Compound; Case; Functional; Remark; Δμ_spin of the ferromagnetic slab (coated − uncoated) [μB per molecule]
bare Ni(111) substrate; ordered monolayer of the alcohol C4H10O (R-OH → RO* + ½ H2, R = butyl), packing density 3.85 molecules/nm², 1 per supercell; BEEF-vdW on rev-vdW-DF2 geometries; "not checked against measurements; uncertain by about 0.2 μB"; 0.2